r²SCAN, against HSE06's band edges gives a missing oxygen atom (VO) in double perovskite Sr2AlSbO6 an EC − ED of 1.88 eV, an acceptor level above the VBM of 4.12 eV and a depth of the deepest CTL from the closest band edge of 2.05 eV.
r2SCAN predicts that Pt3Al (Fm-3m, no. 225) has a net spin moment of 0.0 Bohr magnetons per atom.
r2SCAN gives AcPtP (P213) a ΔEf of -1.4 eV per atom.
r²SCAN+rVV10 predicts that Cd2SbCl7 (R-3m) has an average volume per atom of 35 Å3/atom.